First-principles data

the intermediate in the aqueous cleavage of the In-O bond of In(OH)2(H2O)-OZn(OH)(H2O)2 (a cluster model of an oxide of In, Ga, Zn or Sn, such as IGZO or ITO) by HF with H3O⁺ (3 further explicit waters, etchant at 1 mol/L, its parts already together, a path on which the metal first binds the new group; at this point: with the bond whole and a new group other than water on the metal) was studied in B3LYP-D4/C-PCM, where its In–O_LG distance (LG: leaving group) equals 2.146 angstrom, its In–F bond distance (new bond) equals 2.076 angstrom and its ∠(new bond, bond to LG) equals 167 °.